Simulation summary

Formula; Symmetry; Case; Method; Remark; Residual resistivity per atomic percent in the dilute limit [μΩ cm per at.%]
cubic AlPd; P2₁3, No. 198; carbon in an interstitial position paired with an aluminum vacancy; LAK + defect scattering theory; not checked against measurements; 33.8